Computed values

We ran DFT-PBE on FeRbTe$_{2}$ [#15] and found that its shortest distance from Rb to its first shell of neighbours is 3.756 Å and its longest distance from Rb to its first shell of neighbours is 3.957 Å.
We ran DFT-PBEsol on BrGeI$_{2}$Rb [#8] (+2.4% uniaxial deformation along [001]) (remark: doubtful) and found that its shortest distance from Rb to its first shell of neighbours is 3.716 Å.
We ran DFT-PBEsol on RbFePBr [Cc] (remark: doubtful) and found that its shortest distance from Rb to its first shell of neighbours is 3.387 Å and its longest distance from Rb to its first shell of neighbours is 3.905 Å.